Calculated properties

| crystal | symmetry | case | theory | remark | result |
|---|---|---|---|---|---|
| SrAlGe | P-6m2 | - | BLYP | doubtful: it includes the strain energy of another functional's geometry | ΔHf -0.5 eV atom⁻¹ |
| tetra-auricupride (AuCu) | - | -2% (001) biaxial strain | EAM (force field) | doubtful: it relaxed to a cell whose proportions differ from the given one's by over 8%; without LO-TO splitting | highest Γ-point phonon frequency 194 cm^-1 |
| triclinic Hf₂ZrSnO₈ | P1, triclinic | +1.6% uniaxial strain parallel to [001] | PBEsol | - | unit-cell parameter a 5.071 Å; lattice parameter b 5.112 Å; c lattice constant 5.450 Å; mass per unit volume 8.242 g/cm^3; average nearest-neighbor distance 2.040 Å; d_min(Zr–first shell) 2.040 Å |
| orthorhombic Pb₂ZrHfO₆ | Pmm2, orthorhombic | +1% (001) biaxial strain | r²SCAN | - | cell volume per atom 15 Å³/atom |